DFT results

| crystal | space group | system | measured | theory | remark | result |
|---|---|---|---|---|---|---|
| AgHfVO5 | C2/c | - | - | HISS | doubtful | hole conductivity effective mass (directional harmonic mean) 3.735 mₑ |
| AgCuGa2Se4 | I-42m | - | - | PET-OMAD-S (machine-learned potential) | - | Hill shear modulus 22.23 GPa; VRH Young's modulus 59.56 GPa; elastic stiffness coefficient c11 78.64 GPa; elastic stiffness coefficient c12 53.13 GPa; elastic stiffness coefficient c13 52.39 GPa; elastic stiffness coefficient c33 83.70 GPa |
| CdZn4S2Te3 | R3m | ε_biax = +0.8% in the (10-10) plane | - | HSE06 | - | calculated lowest direct bandgap 1.258 eV; strain energy Es 1.004 meV/atom; average in-plane normal stress (+ tensile, − compressive) 0.756 GPa |
| Cu2GeSeTe2 | Cmc2_1 | - | - | GGA-PBEsol | - | bulk modulus B0 61 GPa |
| RuGa2 | Fddd | +2% biaxial strain in the (100) plane | - | r²SCAN | - | strain energy Es 12.33 meV/atom; average in-plane normal stress (+ tensile, − compressive) 6.794 GPa |
| CdZn2STe2 | C222 | - | - | HISS | - | volume 24.5 Å^3/atom |
| anti-PbCl2-type dirubidium telluride | - | - | - | r²SCAN | - | ε(0) 8.0 |
| ScMn3Pb2 | P-3m1 | - | - | MACE-MPA-0 (machine-learned potential) | not the ground state | volume 19.6 Å^3/atom |
| CdHgZn2Se4 | Cm | - | - | B1WC | - | calculated band gap 1.21 eV |
| Rh2PtSn | P4/mmm | - | - | r²SCAN | - | in-plane ρλ product 10.21 10⁻¹⁶ Ω m²; ρ0 × λ (∥ c) 8.403 10⁻¹⁶ Ω m² |
| rock-salt ZrC | Fm-3m | +1% uniaxial strain along [111] | - | HSEsol | - | electronic density of states near the Fermi level (within about 0.2 eV) 0.106 states/eV per atom; strain energy Es 1.750 meV/atom; uniaxial stress σ (positive in tension) 4.357 GPa |
| tetragonal barium tungsten oxide | - | initially C2/c | density = 6.4 g/cm³ (tetragonal), a = 5.65, c = 12.725 Å (tetragonal) | r²SCAN | - | crystal density 6.322 g cm⁻³; average nearest-neighbor distance 1.952 Å; cell parameter a 5.653 Å; lattice parameter c 12.66 Å; smallest separation between any tungsten atom and another atom 1.794 Å |
| SrGaP | P4/nmm | - | - | LDA | - | lowest optical phonon frequency at Γ (imaginary shown as negative) -56.42 cm⁻¹ |
| NiRh2Ga3 | P4/mmm | lattice fixed to that of IrRh2Ga3 | - | LDA (VWN) | - | calculated band gap 0.00 eV |
| Mg2OS | Pmmn | ε_biax = -0.8% in the (001) plane | - | HSE06 | - | calculated band gap 4.35 eV |
| Ba4Ge2SeS7 | P1 | lattice fixed to that of Ba4Si2SeS7 | - | LDA | - | calculated band gap 2.02 eV |
| BaCdPb | P6_3/mmc | - | - | r²SCAN | - | crystal density 7.075 g cm⁻³; average nearest-neighbor distance 3.210 Å; cell parameter a 5.056 Å; lattice parameter c 9.689 Å; average Pb-site bond length (3 nearest neighbors) 2.919 Å |
| Li2TlPBr6 | R-3 | - | - | PET-OMat-S (machine-learned potential) | - | Hill shear modulus 7.40 GPa; VRH Young's modulus 18.91 GPa; elastic stiffness coefficient c11 31.60 GPa; elastic stiffness coefficient c12 10.03 GPa; elastic stiffness coefficient c13 7.00 GPa; elastic stiffness coefficient c33 19.96 GPa |
| Na2HgBr2Cl2 | Cmmm | - | - | AM05 | doubtful: it includes the strain energy of another functional's geometry | E_mix (ref. Na2HgBr4 and Na2HgCl4, both Cmmm) -13.96 meV/atom |
| HfNi2P2 | I4/mmm | - | - | HSE06 | - | volume 12.6 Å^3/atom |
| LuRhH6 | R-3m | - | - | r²SCAN | - | calculated band gap 1.18 eV |
| AgPt3 | Pmmm | - | - | GGA-PBEsol | - | ΔEf 0.04 eV/atom |
| LaAgNiZn | R3m | - | - | GGA-PBEsol | - | elastic stiffness coefficient c13 60.39 GPa; elastic stiffness coefficient c33 101.8 GPa; elastic stiffness coefficient c44 25.80 GPa; isotropic Poisson ratio (VRH) 0.350; longitudinal wave speed cL in a polycrystal 3.873 km/s; S-wave velocity of the polycrystalline material 1.861 km/s |
| NaScS2 | R-3m | lattice fixed to that of NaAlS2 | - | evGW0@r2SCAN | - | calculated band gap 3.00 eV |